DFT results

Task: estimate the LAK on r2SCAN geometries result for an O atom (bonded to 1 In, 1 Ga and 2 Zn; 3.04 Å from the defect) at an O vacancy (charge +2; the missing O was bonded to 3 In and 1 Zn; nearest metals In at 2.4 Å, In at 2.5 Å, Zn at 2.7 Å, In at 2.9 Å and Zn at 3.1 Å) in amorphous phase of In-Ga-Zn-O with 5:1:6 cation stoichiometry (remark: such values missed their lab check; a learned potential made the glass).
Answer: nuclear quadrupole coupling constant C_Q of ¹⁷O 4.11 MHz

Q: What does r2SCAN+rVV10 give for WZ AlN(0001) between Mo-terminated MoN(0001) plates with no voltage across them (8 cation planes thick, NiAs-type MoN strained to fit the film, abrupt single-domain model, at the interface that the polarization points away from) (remark: not checked against measurements)?
A: The distance along the interface normal from the film's last cations to the 1st electrode layer is 2.65 Å, the buckling of the first electrode layer is 0.08 Å, the net Bader charge on the half of the electrode adjacent to the interface is 4.10 e/nm², the ⟨q_Bader⟩ of the film's outermost N atoms is -2.16 e and the greatest out-of-plane protrusion of the film's N atoms past its interfacial cation layer is 0.80 Å.

Task: estimate the DD-RSH-CAM + a hydrogenic model with r2SCAN's band mass result for Sc_Ge in rhombohedral germanium monotelluride (remark: spin-orbit coupling matters here, and is left out; less sure for a partly filled d or f shell; this method missed its lab check).
Answer: charge-state transition level (0/+) referenced to the VBM 0.55 eV and donor ionization energy (0/+) 0.00 eV

Q: What does r2SCAN ΔSCF on r2SCAN+rVV10 geometries give for a Si atom (in C3H9Si; bonded to 3 C, and to 3 Co of the surface) of reacted SiHMe3 (split into C3H9Si (on Co) and H (on Co)) on adsorbate-free Co (0001) facet (surface coverage 1.19 nm⁻²) (remark: its lab check passed, but had no case like this; other products may be lower)?
A: The silicon 2p3/2 electron binding energy below the Fermi level after calibration against a single experimental peak is 99.37 eV.

Q: What does ωB97M-V//ωB97X-D3(BJ) give for the Ba(OH)⁻ + OH channel of dissociative attachment to Ba(OH)2 in the gas phase (remark: not checked against measurements)?
A: The reaction threshold energy from thermochemistry at 0 K is 3.92 eV.

Q: What does optB88-vdW//rev-vdW-DF2 give for the surface reaction N(CH3)2(ads) + N2H4(ads) → HN(CH3)2(ads) + NH2NH(ads) on Mo(321) (remark: not checked against measurements)?
A: The reaction energy with each species adsorbed separately is 0.06 eV.

Q: What does DD-RSH-CAM give for P_i in trigonal tellurium (remark: an unsure finite-size correction; a lower state may be missing; spin-orbit coupling matters here, and is left out; this method missed its lab check)?
A: The charge-state transition level (−/+) referenced to the VBM is 0.24 eV and the charge-state transition level (−/+) under the CBM is 0.20 eV.

Task: estimate the HSE06 result for La2Te5 (No. 63) (structure optimized with r2SCAN, axes chosen so that b > c > a) (remark: without dispersion, so weakly bound layers or chains may lie too far apart).
Answer: ballistic conductance per unit area across the (001) plane 0.418 ×10¹⁵ S/m², ballistic conductance per unit area across the (100) plane 0.417 ×10¹⁵ S/m², ballistic conductance per unit area across the (010) plane 0.00256 ×10¹⁵ S/m², ballistic conductance per unit area across the (110) plane 0.416 ×10¹⁵ S/m², ballistic conductance per unit area across the (101) plane 0.346 ×10¹⁵ S/m² and ballistic conductance per unit area across the (011) plane 0.416 ×10¹⁵ S/m²

Task: estimate the DD-PBE0 result for interstitial oxygen in amorphous indium gallium zinc oxide (In:Ga:Zn = 1:2:1) (at a site where it rests at charge 0 as a peroxide ion, with O bonded to Ga at 1.91 Å, Zn at 1.94 Å, and O bonded to Ga at 1.87 Å, Fermi level at the conduction band minimum, against ½O2) (remark: a learned potential made the glass; not checked against measurements, and a related check on crystals missed; one site in one model).
Answer: formation energy of the defect in the 0 charge state 0.95 eV and formation energy of the defect in the -2 charge state -2.18 eV

Q: What does RPBE//rev-vdW-DF2 give for the reaction SiCl2OCH(CH3)2* → CH3CH(CH3)O* + SiCl2* on Si-terminated C54-TiSi2(111) (remark: not checked against measurements)?
A: The reaction energy with each species adsorbed separately is 0.47 eV.

Task: estimate the ωB97M-V/SMD//B3LYP-D4 with no outer waters result for aqueous [RuO(HO2)2(O2)(H2O)] (trigonal bipyramidal, triplet, ligand bound by 3 O, protonated at O ×2; ligand, in any protonation state: peroxide) (remark: a ligand is largely a radical, so the oxidation state is only formal).
Answer: Ru atomic spin density 0.51

Task: estimate the unimolecular rate theory on PBE0-D3(BJ) result for gaseous CH3N(CH3)CH2C(CH3)O (N2 bath gas at 100 Pa, reactant at 10 Pa) (remark: the same calculation in ωB97M-V missed its lab check on main-group rates; faster routes may be missing).
Answer: log k upper limit (base 10, k in s⁻¹) for total one-step unimolecular decomposition at 100 °C -19.7, log k upper limit (base 10, k in s⁻¹) for total one-step unimolecular decomposition at 200 °C -11.2, log k upper limit (base 10, k in s⁻¹) for total one-step unimolecular decomposition at 300 °C -5.7, log k upper limit (base 10, k in s⁻¹) for total one-step unimolecular decomposition at 400 °C -1.9 and conservative (lower-bound) decomposition temperature, total one-step unimolecular rate of 0.01 s⁻¹ 395 °C

Task: estimate the HSE06 result for a vacancy of In in CuAu-I ordered InGaAs2 (P-4m2) (an ordered alloy, in its lowest form at each charge) (remark: not checked against measurements).
Answer: minimum principal component of the elastic dipole tensor for q = 0 (positive = expansive) -9.2 eV, P_2 (q = 0), elastic dipole tensor eigenvalue with P_1 ≤ P_2 ≤ P_3 (positive for expansion) -8.3 eV and largest principal value of the elastic dipole tensor in charge state 0 (positive for lattice expansion) -2.8 eV

Q: What does PBEsol give for rutile TiO2 with 4 In_Ti and 2 V_O per 8-f.u. cell (lowest arrangement found, stress-free, space group Imma, the ideal rutile cell's axes a ≤ b, single domain at 0 K and fixed strain) (remark: the same calculation in r2SCAN+rVV10 missed its lab check; the rutile cell is probably only metastable; undoped rutile TiO2 comes out much too soft)?
A: The dielectric constant along c between fields of ±1 MV/cm is 27.0, the electric-field-induced polarisation in the c direction at 1 MV/cm is 2.30 μC/cm² and the stored energy density at 1 MV/cm along the c axis is 1.15 J/cm³.

Q: What does rev-vdW-DF2 give for the splitting of adsorbed Al(CH3CH(CH2)CH3)3Br into surface-bound Al(CH3CH(CH2)CH3)3 and one bromine adatom on the aluminum-terminated (110) face of Al3Ta?
A: The length of the breaking Al-Br bond in the transition state is 3.35 Å, the transition-state imaginary-mode wavenumber with immobile slab atoms, sign dropped is 32 cm⁻¹, the transition-state net Bader charge of the adsorbate is -0.89 e and the ZPE(TS) − ZPE(reactant state) is 0.03 eV.

Task: estimate the optB88-vdW//rev-vdW-DF2 result for the conversion of adsorbed CCH2CH2CCCHCHC and adsorbed oxygen into adsorbed CCHCH2CCCHCHC and adsorbed OH on Ru(0001) (remark: the same calculation in rev-vdW-DF2 missed its lab check).
Answer: activation energy relative to the separately adsorbed reactants 1.75 eV